Calculated properties

We ran r²SCAN+rVV10 on MgAl2TeSe3 (space group P1) and found that its electron density of states mass is 0.40 m_e, its effective density of conduction states at 300 K is 6.3e+18 per cm³, its distance to the next conduction band is 0.30 eV, its hole mass is 1.3 m_e, its hole density of states mass is 2.0 m_e and its effective density of valence states at 300 K is 7.2e+19 per cm³.